Computed values

formula	system	theory	remark	core-level Ni 2p3/2 binding-energy shift (relative to the substrate's own line) [eV]
pristine NiSi(010) in the Pnma setting with b as the smallest lattice parameter	surface Ni atom (bonded to H and 4 Si, and to Si of the adsorbate; 0.1 Å above the adsorbate-free surface's top heavy atom) beside reacted trisilylamine (split into H7NSi3 (on Ni and Si), H (on Si) and H (on Ni)), coverage 0.89 per nm²	PBEsol ΔSCF on r²SCAN+rVV10 geometries	its lab check passed, but had no case like this; the thin slab distorts; the surface is metastable, as it has a lower form; other products may be lower	-0.47